First-principles data

## C2/m β-Ga$_2$O$_3$ with 1.67% V substitution on the Ga sublattice (6.3×10²⁰ dopants/cm³), periodic neutral impurity centers, 6 O in the first coordination shell, pristine r2SCAN lattice vectors, non-SOC calculation
LAK on r²SCAN geometries results
remark: not checked against measurements
calculated mean energy of the second-lowest majority-spin V d level in the gap (above the valence band edge): 2.23 eV
calculated bottom of the second-lowest majority-spin V d level in the gap (above the valence band edge): 2.23 eV
calculated top of the second-lowest majority-spin V d level in the gap (above the valence band edge): 2.24 eV
filling of the second-lowest majority-spin V d level in the gap: 100 %
share on V of the second-lowest majority-spin V d level in the gap: 85 %